[rVV10] monoclinic InScSb2Se2Te4 (space group Pm, no. 6): incompressibility = 34 GPa
[CAM-B3LYP] Sr2AgAuO4 (space group C2/m): incompressibility = 91 GPa
[DFT (PBEsol)] Cu2B2STe2Se (space group C2): incompressibility = 90 GPa
[PET-OMat-S (machine-learned potential)] Sr2MnHgO2Se2 (space group Cm): incompressibility = 50 GPa
[PET-OMAD-S (machine-learned potential)] SrCaNBr (space group P2/m): incompressibility = 51 GPa
[HSE06+D3(BJ)] trigonal ZrHf2S4Te2 (space group P3m1, no. 156): incompressibility = 41 GPa
[DFT (PBEsol)] HgZn3Se2Te2 (space group R3m): incompressibility = 52 GPa
[MACE-MPA-0 (machine-learned potential)] FeMnPt3Ni4 (space group Imm2): incompressibility = 198 GPa
[PET-OMat-S (machine-learned potential)] orthorhombic ZnNiLu2Si2 (space group Pmm2, no. 25): incompressibility = 88 GPa
[PET-MAD-S 1.6 (machine-learned potential)] ScAl4AgSe8 (space group R3m): incompressibility = 69 GPa
[DFT (PBEsol)] orthorhombic AlAu2Y2 (space group Cmmm, no. 65): incompressibility = 83 GPa
[hybrid DFT (HSE06)] tetragonal CuTaSi2 (space group P4/nmm, no. 129): incompressibility = 180 GPa